Computed values

Within r2SCAN meta-GGA, the (100) surface plane of cubic Cr-Ir compound Cr3Ir (Pm-3n) (terminated by a half-occupied layer of Cr, with Cr2Ir beneath) is found to have a directionally averaged tensile surface stress of -0.4 N/m. A random alloy of GeS0.625Se0.375 (Pnma) was studied in HSE06 hybrid DFT, where its calculated E_g^SOC equals 1.55 eV and its calculated bandgap bowing coefficient b equals 0.03 eV. monoclinic Ca2BN (C2/m) was studied in r2SCAN+rVV10, where its energy of exfoliation equals 79.2 meV/Å^2, its E_exf per atom equals 243 meV/atom, its monolayer density of states at the Fermi level equals 0.54 per eV per atom, its Φ_monolayer equals 3.60 eV and its monolayer thickness excluding van der Waals radii equals 3.47 Å. Within r2SCAN+rVV10 with HSE06 band edges, chlorine on the sulfur site (Cl_{S}) in orthorhombic BiPS4 (Ibca) (frac. coords [0.1, 0.11, 0.5], Wyckoff symbol 16f) is found to have a charge-state transition level (+1/-1) referenced to the VBM of 1.99 eV and a charge-state transition level (+1/-1) under the CBM of 0.29 eV. The (101) surface of Ta3W (Immm) (ending in Ta over Ta and Ta) was studied in r2SCAN meta-GGA, where its vacuum work function equals 3.79 eV. Within r2SCAN with HSE06 band edges, a sulfur antisite on the oxygen site (S_{O}) in tetragonal Ti2Sm2O5S2 (I4/mmm) (2a site (0, 0, 0), most favorable growth conditions for the defect) is found to have a formation energy in the +2 charge state with the Fermi level at the valence band maximum of 1.35 eV, a formation energy in the +1 charge state with the Fermi level at the valence band maximum of 1.27 eV and a formation energy in the 0 charge state with the Fermi level at the valence band maximum of 1.34 eV. Within r2SCAN with HSE06 band edges, the strontium vacancy (V_{Sr}) in monoclinic strontium copper zinc oxide (Sr9Cu2Zn4O14) (C2/m) (4i site, fractional coordinates 0.19, 0, 0.07, growth regime where this defect forms most readily) (remark: further charges may be stable) is found to have a formation energy in the -1 charge state with the Fermi level at the valence band maximum of 4.12 eV and a formation energy in the -2 charge state with the Fermi level at the valence band maximum of 5.54 eV. Within r2SCAN meta-GGA, the (001) surface plane of tetragonal Au-In compound Au2In (I4/mmm) (Au-terminated, with In beneath) is found to have a perpendicular relaxation of the outermost gold atoms away from the slab's central plane of -0.24 Å. Antimony on the selenium site (Sb_{Se}) in monoclinic Sr2Si2Se5 (P21/c) (site multiplicity 4, Wyckoff letter e, coordinates 0.09 0.08 0.94) was studied in r2SCAN+rVV10 with HSE06 band edges, where its charge-state transition level (+1/0) referenced to the VBM equals 1.06 eV, its charge-state transition level (+1/0) under the CBM equals 1.79 eV, its charge-state transition level (0/-1) referenced to the VBM equals 1.29 eV and its charge-state transition level (0/-1) under the CBM equals 1.56 eV. A self-trapped hole (STH) in orthorhombic ordered CdTe0.75Se0.25 (Pmm2) was studied in r2SCAN+rVV10 (remark: no self-trapped carrier was found), where its self-trapping energy equals 0.00 eV. Within r2SCAN with HSE06 band edges, tin on the bismuth site (Sn_{Bi}) in β-NbBiO4 (crystallographic site 2i, (x, y, z) = (0.22, 0.17, 0.13)) is found to have a charge-state transition level (+1/-1) referenced to the VBM of 2.51 eV and a charge-state transition level (+1/-1) under the CBM of 1.33 eV. Within r2SCAN meta-GGA, the (0001) surface plane of hexagonal Er-Hg compound ErHg3 (P63/mmc) (ErHg3-terminated, with ErHg3 beneath) is found to have a perpendicular relaxation of the outermost erbium atoms away from the slab's central plane of -0.19 Å and a perpendicular relaxation of the outermost mercury atoms away from the slab's central plane of 0.16 Å. Within r2SCAN+rVV10 with HSE06 band edges, tin on the indium site (Sn_{In}) in tetragonal ordered In0.75Al0.25Sb (I-42m) (4d site at (0, 0.5, 0.25)) is found to have a charge-state transition level (+1/0) referenced to the VBM of 0.83 eV and a charge-state transition level (+1/0) under the CBM of 0.00 eV. Within r2SCAN meta-GGA, the (123) surface plane of tetragonal AlAg2BO4 (I-4) (O-terminated, with Ag (out of AgO) and Ag beneath, from the bulk band edges) is found to have an ionization energy of 5.25 eV. yavapaiite-type BaSnP2O8 was studied in r2SCAN meta-GGA, where its calculated direct band gap equals 4.92 eV and its calculated E_g^SOC equals 4.80 eV. In the lab, it shows an optical gap of 3.65 eV (UV absorption edge, UV-Vis absorption). Within r2SCAN with HSE06 band edges, thulium on the strontium site (Tm_{Sr}) in monoclinic SrZn2As2O8 (P21/c) (optimal growth conditions for forming the defect) is found to have a formation energy with the Fermi level at midgap of 1.17 eV. Within HSE06 hybrid DFT, the (10-12) surface plane of trigonal strontium zinc arsenide (SrZn2As2) (P-3m1) (As-terminated, with Zn beneath, from the bulk band edges) is found to have a CBM depth below vacuum of 3.31 eV. The (10-14) surface plane of hexagonal Sr-Ga-Sn compound SrGaSn (P63/mmc) (Ga-terminated, with Sn beneath) was studied in r2SCAN meta-GGA, where its perpendicular relaxation of the outermost gallium atoms away from the slab's central plane equals -0.57 Å. A defect pair of a hydrogen interstitial defect and a substitutional tin atom (H_{i}–Sn_{Ge}) in diamond-cubic Ge (Fd-3m) was studied in HSE06 hybrid DFT, where its complex binding energy (energy cost of separating the pair) for (Sn_{Ge}-H_{i})^{+1} formed from Sn_{Ge}^{0} + H_{i}^{+1} equals -0.04 eV and its complex binding energy (energy cost of separating the pair) for (Sn_{Ge}-H_{i})^{-1} formed from Sn_{Ge}^{0} + H_{i}^{-1} equals 0.05 eV. The (010) surface plane of triclinic titanium vanadium oxide (TiV7O12) (P1) (terminated by 0.5 O (out of 2 O), with 2 O, 2 V and 2 V beneath) was studied in r2SCAN meta-GGA, where its vacuum work function equals 3.75 eV. The (001) surface of Cu2MgSiSe2S2 (C2) (ending in half a plane of Mg over Se) was studied in r2SCAN meta-GGA, where its surface energy equals 0.56 J/m^2. A self-trapped hole (STH) in natrotantite (Ta4Na2O11) was studied in r2SCAN meta-GGA, where its self-trapping energy equals 0.77 eV, its trap level above the valence band edge equals 2.15 eV, its lattice deformation energy equals 1.38 eV and its migration barrier equals 0.45 eV. Within HSE06 hybrid DFT, the yttrium vacancy (V_{Y}) in pyrochlore Y2Ge2O7 is found to have a charge-state transition level (+3/0) referenced to the VBM of 0.89 eV and a charge-state transition level (+3/0) under the CBM of 4.30 eV. Within HSE06 hybrid DFT, a defect pair of magnesium on the hafnium site and calcium on the hafnium site (Mg_{Hf}–Ca_{Hf}) in monoclinic HfO2 (P21/c) (remark: Ca_Hf–Mg_Hf(-4) may not be converged) is found to have a total magnetic moment in charge state -4 of 0 Bohr magnetons. The (100) surface plane of cubic yttrium gallium fluoride (YGaF6) (Fm-3m) (F-terminated, with YGaF4 beneath) was studied in r2SCAN meta-GGA, where its perpendicular relaxation of the outermost fluorine atoms away from the slab's central plane equals -0.03 Å. The (001) surface plane of tetragonal ordered Ba0.8Sr0.2SnO3 (P4/mmm) (BaO-terminated, with SnO2, BaO, SnO2, BaO, SnO2 and BaO beneath, from the bulk band edges) was studied in HSE06 hybrid DFT, where its CBM depth below vacuum equals 2.06 eV. A substitutionally disordered alloy of (Y0.75Ca0.25)2Ru2O7 (Fd-3m) was studied in r2SCAN meta-GGA, where its average sphere-integrated spin moment magnitude per Ru atom equals 1.23 Bohr magnetons. Within r2SCAN meta-GGA, the (103) surface plane of tetragonal Ni-Pt compound NiPt5 (P4/mmm) (NiPt5-terminated, with NiPt5 beneath) is found to have a vacuum work function of 5.50 eV. Within r2SCAN meta-GGA, the (100) surface plane of monoclinic yttrium iridium fluoride (YIrF7) (P21/c) (F-terminated, with F beneath) is found to have a calculated surface bandgap E_g of 0.24 eV. Within r2SCAN meta-GGA, a substitutionally disordered alloy of CaAu0.75Cu0.25In2 (Cmcm) is found to have an alloy formation energy relative to the end members of 2.0 meV/atom, a regular-solution interaction parameter of 0.042 eV per shared site, a mass density of 7.73 g/cm^3 and a deviation from Vegard's law, (V − V_Vegard)/V_Vegard of 0.1 %. The (111) surface plane of monoclinic Mg6Se5S (C2/m) (Mg2Se2-terminated, with Mg2SeS beneath, from the bulk band edges) was studied in r2SCAN meta-GGA, where its ionization energy equals 5.42 eV. The (100) surface plane of half-Heusler CdLiAs (terminated by a half-occupied layer of LiCd, with As beneath, from the bulk band edges) was studied in HSE06 hybrid DFT, where its ionization energy equals 3.67 eV.